Calculated properties

compound, symmetry, theory, mean surface energy of the equilibrium shape [J/m²], flatness of the equilibrium shape, elongation of the equilibrium shape, sphericity of the equilibrium shape, formation energy of a 5 nm particle [eV per atom]
Sr3Al10Si2, I4/mmm, DFT-r2SCAN, 0.73, 1.14, 1, 0.94, -0.130